Computed values

compound	case	method	remark	change in spin moment of the ferromagnetic slab upon adsorption [μB per molecule]
pristine (0001) facet of Co	ordered monolayer of the alkyne C20H38 (R-C≡CH → RCC* + ½ H2, R = octadecyl), coverage 3.81 molecules nm⁻², 1 per surface cell	BEEF-vdW on rev-vdW-DF2 geometries	not checked against measurements; uncertain by about 0.2 μB	-1.2
pristine (111) facet of Ni	ordered monolayer of the carboxylic acid C7HF5O2 (R-COOH → RCOO* + ½ H2, R = pentafluorophenyl), coverage 3.85 molecules nm⁻², 2 per surface cell	r²SCAN+rVV10 on rev-vdW-DF2 geometries	not checked against measurements; uncertain by about 0.2 μB	0.1